First-principles data

Within HSE06//r2SCAN+rVV10, amorphous HfO2 with 6.7 OH/nm² after adsorption of 1.7 HCl/nm² (1.20 nm² slab cell) (remark: one patch of a glass that a learned potential made) is found to have an E_VBM − E_vac for the upper half of the slab of -6.90 eV and a LUMO level of the upper half of the slab relative to vacuum of -1.53 eV.

Within HSE06//r2SCAN+rVV10, initially bare AlN(10-10), after adsorbing 2.2 HCl per nm² (0.93 nm² cell) is found to have an E_VBM − E_vac for the upper half of the slab of -7.33 eV and a LUMO level of the upper half of the slab relative to vacuum of -2.85 eV.

a rearranged form of amorphous Si3N4 with F and NH, after replacing 3.4 N per nm² by 3 F each (1.16 nm² slab cell) was studied in r2SCAN+rVV10 (remark: a rebuilt layer, which a real surface needn't reach; one patch of a glass that a learned potential made), where its E_VBM − E_vac for the upper half of the slab equals -7.90 eV and its LUMO level of the upper half of the slab relative to vacuum equals -2.92 eV.